First-principles data

* Bi₃SbTe₆ (Cm), 2D slab, 1 layer: PET-OMAD-S+D3(BJ) (machine-learned potential) cleavage energy 0.73 J/m2
* (010)-oriented In₃Al₂GaN₆ surface (Cm), 14.9 Å film: r2SCAN specific surface energy 1.59 J/m2
* Pd₅CaSe (P4/mmm), point defect In_Ca, 1 in 4: r2SCAN substitution energy E_sub 0.17 eV
* β-tin Si (I4₁/amd), point defect Siᵢ⁰, 32-atom cell, from the pure elements: PBE+D3(BJ) (remark: doubtful: it includes the strain energy of another functional's geometry) formation energy E_f 1.38 eV